DFT results

HSE06 hybrid DFT gives P on Si's site with added H near the interface of SiO2 on Si0.75Ge0.25(001) strained to Si (depth in Si0.75Ge0.25 = 3.5 Å, relative to interface 1) (remark: one site in one model; the passivant doesn't stay bonded at the defect; not checked against measurements) a hydrogen binding energy relative to the interstitial 8.3 Å inside Si0.75Ge0.25, with the Fermi level at the valence band maximum of Si0.75Ge0.25 (positive if bound) of -0.09 eV, a binding energy of H (positive for bound) referenced to the H interstitial 8.3 Å deep in Si0.75Ge0.25, EF at midgap of Si0.75Ge0.25 of 0.64 eV and a binding energy of H (positive for bound) referenced to the H interstitial 8.3 Å deep in Si0.75Ge0.25, EF at the conduction-band minimum of Si0.75Ge0.25 of 0.64 eV.